First-principles data

With PET-OMAD-S (machine-learned potential), we obtain for Cd2Zn6S7Se (No. 8) an average volume per atom of 20.9 Å^3/atom.
With PBE, we obtain for Ag4PdNiSn2 (P-4m2) (remark: doubtful) a N(EF) of 0.430 states/eV per atom.
With PBEsol, we obtain for SiO2 (No. 5) a calculated VBM–CBM gap of 5.69 eV. Experiment gives SiO2 (hexagonal, P3121) a band gap of 8.9 eV (direct).
With MACE-MPA-0 (machine-learned potential), we obtain for YbZnS2 (R-3m) an elastic constant C11 of 92.68 GPa, an elastic constant C12 of 77.31 GPa, an elastic constant C13 of 53.81 GPa, an elastic constant C33 of 116.5 GPa and an elastic constant C44 of 14.99 GPa.